First-principles data

With r2SCAN+rVV10, we obtain for TiSe$_{3}$O$_{8}$ in Ia$\bar{3}$, No. 206 a theoretical minimum vertical gap between the valence and conduction bands of 3.01 eV. With DFT (r2SCAN), we obtain for Rb$_{3}$NaEr$_{2}$(IO$_{3}$)F$_{9}$ in R3m, No. 160 (remark: 4f levels left out) a theoretical minimum vertical gap between the valence and conduction bands of 5.49 eV. Calculations on LaBi$_{2}$O$_{3}$Cl$_{3}$ in P4/nmm, No. 129 with hybrid DFT (HSE06) yield a theoretical minimum vertical gap between the valence and conduction bands of 3.40 eV, a ρ of 6.70 g cm⁻³ and a formation energy with respect to competing phases of 30 meV atom⁻¹. With DFT (r2SCAN), we obtain for MgGa$_{2}$SnN$_{4}$ in Pmn2$_{1}$, No. 31 a theoretical minimum vertical gap between the valence and conduction bands of 1.80 eV. Calculations on BiSbTe$_{4}$ in Cm, No. 8 with hybrid DFT (HSE06) yield a theoretical minimum vertical gap between the valence and conduction bands of 0.63 eV. Calculations on ordered K$_{0.5}$Na$_{0.5}$In$_{0.25}$Al$_{0.75}$BiSb$_{3}$ in Pm, No. 6 with hybrid DFT (HSE06) yield a theoretical minimum vertical gap between the valence and conduction bands of 0.69 eV. Calculations on ZnMn$_{3}$O$_{7}$ in R$\bar{3}$, No. 148 with DFT (r2SCAN) yield a theoretical minimum vertical gap between the valence and conduction bands of 2.18 eV. Calculations on Na$_{3}$VOS$_{3}$ in R3m, No. 160 with HSE06+D3 yield a theoretical minimum vertical gap between the valence and conduction bands of 2.57 eV, a ρ of 2.60 g cm⁻³ and a formation energy with respect to competing phases of 90 meV atom⁻¹.